ωB97M-V/SMD//B3LYP-D4 predicts that the intermediate in the aqueous cleavage of the Si-C bond of SiH-CH2 at a corner of the cage Si4(CH2)6, whose other corners bear H (a cluster model of SiC) by HF (3 further explicit waters, etchant at 1 mol/L, direct path with no adduct; at this point: with the bond whole) has a Wiberg index of the scissile Si–C bond to the leaving group of 0.61, an IAO atomic charge at the Si centre of 1.25 e and an IAO atomic charge on the departing C atom of -1.05 e.